clean Ta(110), reaction TiCl3* → TiCl2* + Cl* (further dissociation; following TiCl4 → TiCl3* + Cl*; the grafted Ti is bonded to four Ta of the surface), surface cell area 1.23 nm²
functional: r2SCAN+rVV10
Bader charge of the reacting Ta atom at the transition state: 0.02 e
Bader charge of the reacting Ti atom at the transition state: 0.96 e
Bader charge of the reacting Cl atom at the transition state: -0.76 e

anatase (titanium dioxide), Ti-site Ni, total spin moment of 1 μB in the -1 charge state and 2 μB in the -2 charge state
functional: DD-r2SCAN
remark: such values missed their lab check
vertical emission energy if radiative (electron capture at charge -1): 1.13 eV

a-Ga-Zn-O (cation ratio Ga:Zn = 1:5), Zn atom (bonded to 4 O; 3.12 Å from the defect) at an O vacancy holding one H (charge -1; as H on metal; the missing O was bonded to 5 Zn; nearest metals Zn at 2.0 Å, Zn at 2.0 Å, Zn at 2.2 Å, Zn at 2.4 Å and Zn at 2.5 Å)
functional: HSE06 on r2SCAN geometries
remark: such values missed their lab check; a learned potential made the glass; it may ionize in a larger cell; metals trap two of the electrons, and in HSE06 such forms are almost never as stable as charge +1
quadrupole coupling C_Q of ⁶⁷Zn: 21.6 MHz

2-atom Zn cluster on the β-Si₃N₄(101̄0) surface terminated by 4.5 NH₂ and 4.5 NH per nm², lowest-energy structure found, unreacted with the surface
functional: HSE06+D3(BJ)//r2SCAN+rVV10
remark: the same calculation in r2SCAN+rVV10 missed its lab check
binding energy per atom against isolated adatoms (positive if bound): 0.06 eV
energy to detach one atom as an isolated adatom: 0.11 eV
binding energy per atom against free atoms (positive if bound): 0.46 eV

CH₂CHCHCH₂-precovered Mo(110) (1.8 CH₂CHCHCH₂ per nm²) with adsorbed CHOH, 1.12 nm² surface supercell
functional: r2SCAN+rVV10//rev-vdW-DF2
remark: the same calculation in rev-vdW-DF2 missed its lab check on clean surfaces; an adsorbed state may be short-lived; the layer has a lower arrangement that the search missed
change in adsorption energy from the clean surface (positive if weaker): 0.08 eV

clean hexagonal La₂O₃(0001) surface, reaction La(acnac)3* + 3 H* (on O) → La vacancy holding 3 H + La(acnac)3(g) (acnac = 4-iminopent-2-en-2-olate) at a top La atom (originally bonded to 6 O), surface unit cell of 1.20 nm²
functional: HSE06-D3(BJ)//r2SCAN+rVV10
remark: not checked against measurements; a state may be metastable; crowded by its periodic images
desorption energy of the etch product: 4.58 eV

AlN(0001) surface with three F atoms per four surface Al atoms, surface F atom (bonded to Al; 0.1 Å below the adsorbate-free surface's top heavy atom; one of 6 alike) beside intact adsorbed SiMe3(NMe2), surface concentration Γ = 1.00 nm⁻²
functional: PBEsol ΔSCF on r2SCAN+rVV10 geometries
remark: its lab check passed, but had no case like this; the slab has an unscreened polarization field; the slab's own field lowers the top's lines by roughly 0.55 eV against the substrate's; a bond of the surface opens
core-level F 1s binding energy (from the vacuum level of the adsorbate-free surface, calibrated to one measured line): 690.21 eV

alpha-cristobalite SiO₂ (101) surface carrying 4.9 × 10¹⁴ single silanols/cm², band of the antisymmetric deformation of CH3 bonded to In (4 modes per cell) at the reacting site after the step O-SiMe3* + InMe3 → O-InMe2* + SiMe4 (earlier: SiMe3(NMe2) binds at O-H and loses NMe2 as HNMe2), 1.6 nm² supercell
functional: rev-vdW-DF2
remark: not checked against measurements; the product may have lower forms
infrared intensity (per cell, field normal to the surface): 2.0 km/mol

zero-bias junction of w-Al₀.₆₇Sc₀.₃₃N(0001) with Ti-terminated TiN(111) on both sides, 8 cation planes thick, ordered alloy with zigzag chains of the rarer cation, rock-salt TiN strained to fit the film, abrupt single-domain model, with Nb in place of the metal of the electrode's first plane at its top interface, at the top electrode
functional: RPBE on r2SCAN+rVV10 geometries
remark: the same calculation in r2SCAN+rVV10 missed its lab check; the electrode is strained by up to 5.6%; includes any change in the interface's bonding
change in the electron barrier on polarization switching (pointing away from the electrode minus toward it): -0.87 eV

bare a-Al₂O₃, etch step *AlBr2 + HBr(g) → *AlBr2-Br + H (on 1 Br) (HBr splitting its H-Br bond; once the site has reacted with 2 HBr), one Al whose initial neighbour distances are O 1.70, O 1.78, O 1.83, Br 2.29 Å, in a 1.11 nm² cell
functional: HSE06-D3(BJ)//r2SCAN+rVV10
remark: one patch of a glass that a learned potential made; the path only exchanges a proton, and ends with the molecule whole; the reference surface relaxed to a lower form; the site starts with other ligands than the equation's
calculated gap of the thin slab with its surface states (at the transition state): 4.52 eV

Zr solute at the Σ13 (314̄0)/[0001] symmetrical tilt grain boundary of hcp Ru, solute at its minimum-energy site, area per solute 0.83 nm²
functional: r²SCAN
shortest Zr-Ru distance from the solute: 2.72 Å
Bader charge of the Zr solute: 1.65 e
Voronoi volume of the Zr solute: 16.9 Å³

amorphous InGaZnO4 with 6.9 OH per nm², band of the Al-Cl stretch of Cl bonded to Al (one mode per cell) at the reacting site before the step O-AlCl2* + H2O → O-AlCl(OH)* + HCl (earlier: AlCl3 monomer binds at O-H and loses Cl as HCl), 1.2 nm² cell
functional: GGA-PBEsol
remark: not checked against measurements; one small patch, and a learned potential made the glass
infrared intensity (per cell, field normal to the surface): 43 km/mol

Zn2SnO4 (P4122) with Sb on 25% of the Sn sites (3.1×10²¹ cm⁻³), periodic array of neutral dopants, at the undoped r2SCAN lattice, no spin-orbit coupling
functional: LAK on r2SCAN geometries
remark: not checked against measurements
Fermi level above the conduction band edge (undoped host with as many electrons in jellium): 1.916 eV

Ge(100)-(2×1), with one Cl on each dimer atom, after adsorbing 0.8 O per nm², 1.28 nm² cell
functional: r2SCAN+rVV10
remark: a rebuilt layer, which a real surface needn't reach
mean Bader charge (added O bonded to 2 Ge): -1.24 e
mean O-Ge bond length (added O bonded to 2 Ge): 1.777 Å

an N vacancy near the interface of SiO2 on the polar faces of GaN, 3.9 Å into the GaN from interface 1, the Ga face, (0001), of GaN against SiO2, total charge +1, reaction: the N vacancy + H2 → 2 H on its cations
functional: r²SCAN
remark: one path at one site in one model; the H2 is bound to the site; not checked against measurements
forward barrier: 0.05 eV

reaction ZrCpCl3* → Zr(cyclo[CCHCHCHCH])Cl3* + H* on Al-terminated D023-ZrAl3(110)
functional: RPBE//rev-vdW-DF2
remark: further bonds break past the saddle
activation barrier from the adsorbed reactant: 1.04 eV
energy of the transition state relative to the gas-phase reactant: 0.89 eV

HfN [Fm-3m], dissolved Zr, rich limits set by the pure elements or spontaneous vacancies, ignoring other compounds
functional: RPBE on r2SCAN geometries
remark: the same calculation in r2SCAN missed its lab check
equilibrium activation energy of diffusion by Hf vacancies, from its most stable site (Hf-rich): 5.20 eV
equilibrium activation energy of diffusion by Hf vacancies, from its most stable site (N-rich): 4.44 eV

rhodium incorporated at one Si lattice site 2.7 Å beneath the IrSi(011) surface (Si-terminated), indexed with b < a < c
functional: RPBE on rescaled rev-vdW-DF2 geometries
remark: the same calculation in rev-vdW-DF2 missed its lab check on pure metals; a whole plane shifted sideways, so it may depend on the slab's size
substitution energy (Rh taken from solid Rh, Si returned to solid Si): 3.20 eV

reaction Ta((CH3)3CN)(N(CH3)2)3(NH2)* + H* → Ta((CH3)3CN)(N(CH3)2)2(NH2)* + HN(CH3)2* on N-terminated ε-TaN(10-11)
functional: RPBE//rev-vdW-DF2
remark: only an estimate, as no saddle converged; further bonds break past the saddle
activation barrier from the separately adsorbed reactants: 1.92 eV

β-gallium oxide, complex of O-site C and a vacant O site, 4-fold Ga-coordinated O site (mean distance 2.01 Å) and 3-fold Ga-coordinated O site (mean distance 1.87 Å), total magnetic moment 1 μB for q = -1 and 0 μB for q = -2, metastable configuration for q = -1
functional: HISS
remark: one charge is never the lowest (negative U); the host also self-traps holes; such values missed their lab check
vertical emission energy if radiative (hole capture at charge -2): 2.56 eV
vertical photoionization energy (hole release from charge -1): 5.21 eV

Ru at the coincidence interface of Rh(111) with N-terminated wurtzite AlN(000-1), one solute atom per 0.75 nm², matched at 4:3 surface cells, rotated by 30°, AlN strained by -0.1% and -0.1%
functional: r²SCAN
remark: not checked against measurements; an idealized interface, with no sites tried inside the AlN; includes a transfer of charge that parted faces wouldn't have
free-surface segregation energy from a substitutional site in bulk Rh (negative if bound) (solute on the AlN fracture surface): 0.48 eV

solid BaF₂ [Fm-3m], etch reaction BaF2(s) + 2 HCOOH(g) → Ba(HCOO)2(g) + 2 HF(g)
functional: r2SCAN+rVV10
overall reaction energy per atom removed: 3.64 eV

Zr substituting for Al at the Σ3 (111)[11̄0] symmetric tilt grain boundary in IrAl with the CsCl structure, replacing the least crowded aluminum atom, one solute atom for every 0.62 nm²
functional: r²SCAN
remark: not checked against measurements
segregation energy from a substitutional site in bulk IrAl (negative if bound): -2.49 eV

the reaction Ni(tmeda)Cl2(g) + 1/5 (CH3)3CNH2(g) → Ni(s) + 4/5 tmeda(g) + 7/10 C2H4(g) + 3/5 HCN(g) + 2 HCl(g), tmeda: tetramethylethylenediamine
functional: ωB97M(2) with measured sublimation enthalpies
remark: the same calculation in ωB97M-V missed its lab check
reaction enthalpy at 298 K: 3.02 eV